DFT results

Crystal & Space group & System & Functional & Remark & Result \\
\hline
trigonal ordered Hf0.5Zr0.5N & P3m1, trigonal & - & PBEsol & - & electronic density of states near the Fermi level (within about 0.4 eV) 0.318 states/eV per atom; relative energy vs. P-3m1 ordering -4.134 meV atom⁻¹ \\
ferberite (iron(II) tungstate) & P2/c, monoclinic & no spin & PBEsol & doubtful: the average over energy may be far from the value at the Fermi level itself, and can even change the other way & electronic density of states near the Fermi level (within about 0.4 eV) 0.638 states/eV per atom \\
Si2CGe & Pm & -2.25% biaxial strain in the (001) plane & PBEsol & - & electronic density of states near the Fermi level (within about 0.4 eV) 0.147 states/eV per atom; average in-plane stress (σxx + σyy)/2 (tensile > 0) -6.344 GPa \\
WMoGeSi3 & Pm & +2% biaxial strain in the (001) plane & PBEsol & - & electronic density of states near the Fermi level (within about 0.4 eV) 0.150 states/eV per atom; strain energy per atom 15.62 meV atom⁻¹; average in-plane stress (σxx + σyy)/2 (tensile > 0) 8.971 GPa \\
monoclinic Hf2VC3 (hafnium vanadium carbide) & C2/m, monoclinic & - & PBEsol & - & electronic density of states near the Fermi level (within about 0.4 eV) 0.341 states/eV per atom; relative energy vs. P2/m ordering -46.86 meV atom⁻¹ \\
Ni8GeSi7 & Cm & +1.6% biaxial strain in the (001) plane, other dimensions held & PBEsol & - & electronic density of states near the Fermi level (within about 0.4 eV) 0.301 states/eV per atom; average in-plane stress (σxx + σyy)/2 (tensile > 0) 5.699 GPa \\
orthorhombic Hf2Ti5N7 (hafnium titanium nitride) & Immm, orthorhombic & - & rSCAN & - & electronic density of states near the Fermi level (within about 0.4 eV) 0.374 states/eV per atom \\
orthorhombic ordered Hf0.5Ti0.5NbO4 & Cmm2, orthorhombic & +4.5% biaxial strain in the (010) plane, other dimensions held & LDA & doubtful: the average over energy may be far from the value at the Fermi level itself, and can even change the other way & electronic density of states near the Fermi level (within about 0.4 eV) 0.527 states/eV per atom \\
monoclinic NbTi3O8 (niobium titanium oxide) & P2/m, monoclinic & +2% biaxial strain in the (010) plane, other dimensions held & PBE & doubtful & electronic density of states near the Fermi level (within about 0.4 eV) 0.354 states/eV per atom \\
hexagonal ordered Ta0.5Nb0.5C & P-6, hexagonal & -0.8% biaxial strain in the (0001) plane & PBEsol & - & electronic density of states near the Fermi level (within about 0.4 eV) 0.500 states/eV per atom; strain energy per atom 1.512 meV atom⁻¹; average in-plane stress (σxx + σyy)/2 (tensile > 0) -2.876 GPa \\
hexagonal Ta3AlC2 (tantalum aluminum carbide) & P63/mmc, hexagonal & - & PBE & - & electronic density of states near the Fermi level (within about 0.4 eV) 0.195 states/eV per atom \\
hexagonal ordered W0.5Mo0.5N & P-6m2, hexagonal & P-6m2 order with 62% unlike pairs & PBE & - & electronic density of states near the Fermi level (within about 0.4 eV) 0.556 states/eV per atom; energy difference ΔE with respect to the P-6m2 arrangement having 25% dissimilar-atom pairs 3.204 meV atom⁻¹ \\
monoclinic La2V2O9 (lanthanum vanadium oxide) & C2/m, monoclinic & at 10 GPa & r²SCAN & - & electronic density of states near the Fermi level (within about 0.4 eV) 0.079 states/eV per atom \\
cubic perovskite strontium chromite & Pm-3m, cubic & - & WC & doubtful & electronic density of states near the Fermi level (within about 0.4 eV) 0.522 states/eV per atom \\
monoclinic TiNb2N3 (titanium niobium nitride) & C2/m, monoclinic & +1.5% biaxial strain in the (001) plane & PBEsol & - & electronic density of states near the Fermi level (within about 0.4 eV) 0.452 states/eV per atom; strain energy per atom 8.027 meV atom⁻¹; average in-plane stress (σxx + σyy)/2 (tensile > 0) 8.299 GPa \\
TaNb5C6 & R32 & at 3 GPa & BLYP & - & electronic density of states near the Fermi level (within about 0.4 eV) 0.772 states/eV per atom \\